DFT results

hydroxylated α-cristobalite SiO$_{2}$(101) (single silanols, 4.9 OH/nm²), band of the Si-O stretch of OH bonded to Si (mixed with the bend of OH bonded to Si; motion of the slab's own bonds; 5 modes per cell) at the reacting site before the step Zn-O-H* + HfCl4 → Zn-O-HfCl3* + HCl (earlier: ZnMe2 binds at O-H and loses Me as CH4, then H2O replaces the grafted group's Me with OH, releasing CH4), 1.6 nm² cell
functional: rev-vdW-DF2
remark: such values missed their lab check in r2SCAN+rVV10
harmonic vibrational frequency (intensity-weighted average): 902 cm^-1